Simulation summary

1. dried amorphous SiO2, with strained, exposed Si and 1.4 free OH per nm², O atom (in Cl4MoO; bonded to Mo, and to Si of the surface) of reacted MoOCl4 (inserted into a surface Si-O bond), coverage 0.69 per nm²: r²SCAN ΔSCF on r²SCAN+rVV10 geometries (remark: its lab check passed, but had no case like this; one small patch, and a learned potential made the glass; the surface is metastable, as it has a lower form; other products may be lower) O 1s XPS binding energy referred to the vacuum level of the surface before adsorption and calibrated to a single measured peak 537.57 eV, O 1s relative binding energy (substrate line set to zero) -0.60 eV, ΔBE_initial(O 1s) vs. substrate peak 0.92 eV, final-state contribution to the O 1s core-level shift relative to the substrate peak -1.52 eV